Computed values

formula  system  functional  remark  ΔBE(C 1s) vs. C bonded to H and 2 C in Hacac(g) [eV]  initial-state part of the C 1s shift (relative to C bonded to H and 2 C in gaseous Hacac) [eV]  final-state (screening) part of the C 1s shift (relative to C bonded to H and 2 C in gaseous Hacac) [eV]
hydrogen-free diamond(100) (2×1) symmetric-dimer surface  C atom (bonded to H and 2 C, and to C of the surface) of intact adsorbed acetylacetone (enol), coverage 0.99 × 10¹⁴ cm⁻²  r2SCAN ΔSCF on r2SCAN+rVV10 geometries  not checked against measurements; at best metastable, as a reacted form is lower  0.13  1.80  -1.67